Simulation summary

Compound, Space group, System, Functional, Result
Ta-Nb-W compound TaNb2W5, "Cmcm, #63", -, PET-OMat-S (machine-learned potential), atomic volume 17 Å³/atom
Ca-Zn-In compound CaZnIn4, "Cmcm, #63", "(110) surface plane, slab thickness = 8.6 Å", MACE-MPA-0 (machine-learned potential), specific surface energy 0.5 J/m2
LaSc3O6 (lanthanum scandium oxide), "R3, #146", "neutral copper at an interstitial site (Cu_i), cell size N_atoms = 40", WC, calculated widest band gap in the vicinity of the Fermi level 2.616 eV; calculated highest occupied to lowest unoccupied eigenvalue gap 0.255 eV
La3Bi2S (lanthanum bismuth sulfide), "P-3m1, #164", -, OFR2, DOS near E_F (about ±0.4 eV) 0.372 states/eV per atom